Simulation summary

* amorphous ternary oxide containing indium and zinc in a mole ratio of 1 to 5, Zn atom (bonded to 4 O at 1.93 to 2.04 Å) (the lower in coupling of 2 such), defect-free quenched configuration #6: HSE06 on r²SCAN geometries (remark: such values missed their lab check; a learned potential made the glass) quadrupole coupling C_Q of ⁶⁷Zn -21.3 MHz
* gaseous Y(NH2)(NEtMe)2, name: amidobis(ethylmethylamido)yttrium: ωB97M-V//ωB97X-D3(BJ) (remark: not checked against measurements) vertical ionization energy 7.38 eV, adiabatic ionization energy (the cation is rearranged) 6.74 eV, adiabatic electron affinity 0.23 eV, anion vertical detachment energy 0.50 eV